Computed values

We ran PBEsol on Li2NbVF6 (R3) (+3.38% shear strain between [0001] and [11-20]) (remark: doubtful) and found that its direction-averaged hole mass mh (harmonic mean) is 2.952 m_0, its strain energy is 1.397 meV atom⁻¹ and its shearing stress (τ) is 1.345 GPa.
When Cd5S4Te (I-4m2) (on the lattice of Hg5S4Te) is calculated with PBEsol (remark: doubtful), the direction-averaged hole mass mh (harmonic mean) is 0.565 m_0.